First-principles data

NaGeSbTe3 (space group #156) | r2SCAN+rVV10 | density: 5.61 g/cm³ | energy above competing phases: 24 meV/atom | cohesive energy: 2.94 eV/atom; vs measured: Ge0.5Na0.5Sb0.5Te1.5 (alloy, cubic, Fm-3m): density = 5.64 g/cm³ (X-ray density, metastable, quenched)
Mg2ZnN2 (space group #139) | r²SCAN | density: 3.97 g/cm³ | energy above competing phases: 62 meV/atom | cohesive energy: 3.50 eV/atom